First-principles data

Task: estimate the r2SCAN molecular dynamics result for one impact of a neutral 15 eV Ar atom on amorphous Si₃N₄ with NH₂ and NH (rearranged configuration) (incident along the normal, on a line that passes 1.12 Å from N 4.2 Å below the top and 0.41 Å from Si 5.2 Å below the top, slab at 0 K, at the moment of the greatest force on the projectile) (remark: one trajectory, not a mean; a learned potential made the glass).
Answer: force F exerted on the projectile 11.8 eV/Å, distance from the impinging particle to its closest nitrogen neighbor 1.99 angstrom and signed depth of the projectile from the uppermost host atom (positive downward) 2.92 angstrom

Q: What does CCSD(T)//PBE0-D3(BJ) give for the gas-phase reaction Pt(allyl)2 → Pt(allyl) + allyl (remark: not checked against measurements; the program warned about an electronic state)?
A: The bond dissociation enthalpy at 298 K is 399.6 kJ mol⁻¹.